Computed values

When Zr₃Ni₂In₃ in #189 is calculated with r²SCAN, the ħω_p is 2.90 eV, the square root of the mean-square Fermi velocity is 3.14 ×10⁵ m/s, the electrical resistivity times electron MFP is 19.3 ×10⁻¹⁶ Ω m², the minimum plasma frequency is 2.24 eV, the maximum plasma frequency is 3.90 eV and the ρλ along the most favorable axis is 11.8 ×10⁻¹⁶ Ω m². When IrSi3P2 in P1 is calculated with HSE, the calculated E_g (direct) is 1.64 eV, the calculated electronic band gap E_g with SOC included is 1.08 eV and the calculated spin-orbit-corrected direct band-gap energy is 1.51 eV.